Simulation summary

HSE gives Rb12K12AgO6Cl11 (C2) a theoretical band-gap energy of 2.63 eV.
HSE gives InAlF6 (R-3) a theoretical band-gap energy of 7.75 eV.
r²SCAN gives ZrTa2B4Bi2 (Immm) a theoretical band-gap energy of 0.00 eV.
r²SCANh predicts that UTe15O48 (R-3) has a theoretical band-gap energy of 2.82 eV.